First-principles data

YSc5N6 [C2/m], Mg on Y's site
functional: DD-RSH-CAM
acceptor ionization energy (0/-): 0.00 eV
acceptor level (0/-) below Ec: 0.97 eV

cadmium tin phosphide chalcopyrite, phosphorus-on-cadmium antisite defect
functional: r²SCAN+rVV10 with HSE06 band edges
acceptor ionization energy (0/-): 1.15 eV
acceptor level (0/-) below Ec: 0.05 eV